First-principles data

We ran r2SCAN on InPb2Bi [I4/mmm] and found that its bulk modulus is 43 GPa. When the (0001) surface of La4Ru2Cl [R-3m] is calculated with r2SCAN+rVV10, the surface energy is 0.4 J/m2. We ran r2SCAN on the (112) surface of Cs2SnGe [I-4c2] (remark: may be polar) and found that its surface energy is 0.2 J/m2. We ran r2SCAN on CaHo2Te3 [P-3m1] and found that its formation energy is -1.6 eV/atom. When W3Ni3B2 [P-62m] is calculated with r2SCAN, with independent particles, the film's extinction coefficient k at 365 nm is 3.11 and the film's refractive index n at 365 nm is 2.89. When RbBiO3 [Fd-3m] is calculated with r2SCAN, the theoretical least direct gap is 0.27 eV. We ran HSE06 on HfZr2N4 [C2/m] and found that its theoretical band gap is 0.7 eV. We ran PBEsol on LiCa2Ni3H9 [P-3m1] and found that its density is 3.82 g/cm³, its energy above competing phases is -8 meV/atom and its states at Fermi level is 0.17 per eV per atom. We ran r2SCAN+D4 on SeOF2 [Pca2_1] and found that its density is 3.52 g/cm³ and its energy above competing phases is -41 meV/atom. We ran r2SCAN on Zr5C3N2 [I4/mmm] (spin-orbit: if heavy) and found that its resistivity at 300 K of a square wire 8 nm wide in r2SCAN, with any correction for spin-orbit coupling is 30.5 μΩ cm. When Ag2MgGeTe4 [I-42m] (temperature: 300, mass of: Ag, mass: 63.5) is calculated with Boltzmann equation in r2SCAN, with Ag's mass set to 63.5, the mean lattice thermal conductivity at 300 K by the Boltzmann equation in r2SCAN, with one element's mass changed is 1.44 W/(m K), the lattice thermal conductivity in its best direction at 300 K by the Boltzmann equation in r2SCAN, with one element's mass changed is 1.58 W/(m K), the lattice thermal conductivity in its worst direction at 300 K by the Boltzmann equation in r2SCAN, with one element's mass changed is 1.15 W/(m K), the ratio of the best direction's lattice thermal conductivity to the worst's at 300 K by the Boltzmann equation in r2SCAN, with one element's mass changed is 1.37, the mean lattice thermal conductivity with one isotope of each element at 300 K by the Boltzmann equation in r2SCAN, with one element's mass changed is 1.46 W/(m K) and the mean width of the phonons, as a share of their frequency, at 300 K by the Boltzmann equation in r2SCAN, with one element's mass changed is 3.16 %. We ran Ziman's formula (on r2SCAN's electron-phonon coupling, with PBEsol's spin-orbit correction) on TaW2 [I4/mmm] (spin-orbit: if heavy) and found that its rise of the phonon-limited resistivity with temperature at 300 K in r2SCAN, with any correction for spin-orbit coupling is 0.367 % per K.